DFT results

* Ce$_3$HfK$_4$Se$_8$ (R-3m): r2SCAN+rVV10 3p orbital population per K atom (occupied states) 6.0, barycentre of the filled part of the K 3p band referenced to the Fermi energy -15.39 eV, 5d orbital population per Ce atom (occupied states) 1.8, 4f orbital population per Ce atom (occupied states) 1.3, barycentre of the filled part of the Ce 4f band referenced to the Fermi energy -0.95 eV, 5d orbital population per Hf atom (occupied states) 2.6